Simulation summary

AlAgTe$_2$O$_8$ (#13); DFT-r2SCAN; cell volume per atom 11.6 Å³/atom